Calculated properties

crystal; space group; theory; result
Ti₂GeSi; No. 21; DFT (PBEsol); "density 5.094 g/cm³; mean distance to the nearest neighbour 2.503 Å; lattice constant a 2.735 Å; lattice constant b 6.829 Å; lattice constant c 6.857 Å; mean distance from the Ti site to its 6 nearest neighbours 2.588 Å"
TlSbSeTe; No. 25; rVV10; "density 7.125 g/cm³; mean distance to the nearest neighbour 3.089 Å; lattice constant a 4.427 Å; lattice constant b 6.227 Å; lattice constant c 13.51 Å; mean distance from the Se site to its 6 nearest neighbours 3.095 Å"
Ga3In2PAs4; R3m; DFT (PBE); "density 5.016 g/cm³; mean distance to the nearest neighbour 2.512 Å; lattice constant a 4.154 Å; lattice constant c 51.14 Å; mean distance from the In site to its 4 nearest neighbours 2.611 Å"
Zr₃Si₃N₈; No. 146; DFT (PBE); "density 4.635 g/cm³; mean distance to the nearest neighbour 1.814 Å; lattice constant a 9.298 Å; lattice constant c 6.747 Å; mean distance from the Si site to its 4 nearest neighbours 1.785 Å"
germanium carbide (GeC); No. 194; r2SCAN+D3(BJ); "density 3.949 g/cm³; mean distance to the nearest neighbour 1.853 Å; lattice constant a 3.210 Å; lattice constant c 7.978 Å; mean distance from the Ge site to its 3 nearest neighbours 1.853 Å"
GeTiO₄; No. 109; DFT (PBE); "density 4.976 g/cm³; mean distance to the nearest neighbour 1.920 Å; lattice constant a 6.438 Å; lattice constant c 5.942 Å; mean distance from the Ti site to its 6 nearest neighbours 1.970 Å"
CeHfN₂; No. 123; DFT (PBEsol); "density 10.74 g/cm³; mean distance to the nearest neighbour 2.369 Å; lattice constant a 3.363 Å; lattice constant c 4.738 Å; mean distance from the Ce site to its 6 nearest neighbours 2.375 Å"
TiSiCSn; Pmm2; DFT (PBE); "density 4.868 g/cm³; mean distance to the nearest neighbour 2.151 Å; lattice constant a 3.056 Å; lattice constant b 3.213 Å; lattice constant c 7.181 Å; mean distance from the Ti site to its 2 nearest neighbours 2.698 Å"